Simulation summary

the reaction SiN(CH3)2* + H* → HN(CH3)2* + Si* on Co/Si-terminated CoSi(100) by optB88-vdW//rev-vdW-DF2 (remark: the same calculation in rev-vdW-DF2 missed its lab check; the saddle is only one stage's, and another may be higher; DFT didn't follow the whole path) -> E_act vs. separately adsorbed reactants 0.78 eV